Simulation summary

SnGeCSi9 (space group Cm) was studied in DFT-PBE (remark: doubtful: it includes the strain energy of another functional's geometry), where its ΔH_mix relative to SnGe2Si9 (Cm) and SnC2Si9 (Cm) equals 5.356 meV/atom.